{"formula": "GeWO₄", "sg": "#65", "xc": "r2SCANh", "magnetic moment [μB/atom]": 0.0}